Computed values

We ran r²SCAN on TaMoBeB (tantalum molybdenum beryllium boride) (Amm2) and found that its net magnetic moment is 0.00 μB per atom.
When NaCuNb2S4 (sodium copper niobium sulfide) (R-3m) is calculated with a learned potential, on slabs that it relaxed and DFT didn't, the share of the equilibrium shape on its main form of face, from slabs that a learned potential relaxed and DFT didn't is 30 %, the elongation of the equilibrium shape, from slabs that a learned potential relaxed and DFT didn't is 1 and the sphericity of the equilibrium shape, from slabs that a learned potential relaxed and DFT didn't is 0.93.
We ran r²SCAN on SrCN2 (I4/mcm) and found that its density is 3.80 g/cm³, its energy above competing phases is 30 meV/atom and its cohesive energy is 5.70 eV/atom.
We ran HSE06+D3 on TiBrCl (P-3m1) and found that its computed band gap is 1.71 eV.
When UAl2Si2 (Cmmm) is calculated with r²SCAN, the largest atomic moment is 1.72 μB, the magnetisation is 0.00 T, the size of the spin polarisation at Fermi level is 0.0 % and the lead of parallel spins over the best other order is -75 meV per magnetic atom.
We ran HSE06 on ThZr2Ir3Sb3 (thorium zirconium iridium antimonide) (Imm2) and found that its computed least direct gap is 1.91 eV.
When intermetallic Rh2In2Sn (P-3m1) is calculated with r²SCAN, the volume is 19.1 Å³ per atom.
When BaInGeH (R-3m) is calculated with r2SCAN+rVV10, the volume is 25.4 Å³ per atom.
When a (10-10)-oriented surface of thorium monotelluride (P-6m2) is calculated with r2SCAN+rVV10, the surface energy is 1.06 J/m².
When a (103)-oriented surface of BaMg2Si2 (barium magnesium silicide) (I4/mmm) is calculated with r²SCAN, the surface energy is 0.67 J/m².
We ran r²SCAN on intermetallic Hf3Cu4Sn4 (C2/m) and found that its volume is 18.2 Å³ per atom.
When a (110)-oriented surface of intermetallic BaLa3 (Pm-3m) is calculated with PBE, the work function is 2.94 eV.